DFT results

## CdHg3PbSe5 in Imm2
PBEsol results
formation energy: -0.27 eV/atom

## GdVO4 in I41/amd, (100) plane strained biaxially by -1.5%
PBEsol results
net magnetic moment: 1.17 μB/atom

## VPt2SSe5 in Cm
HSE06+D3(BJ) results
largest spin moment on one atom: 1.354 μB

## In7PAs4Sb2 in R3m
LDA results
remark: doubtful: it includes the strain energy of another functional's geometry
formation energy: -0.15 eV/atom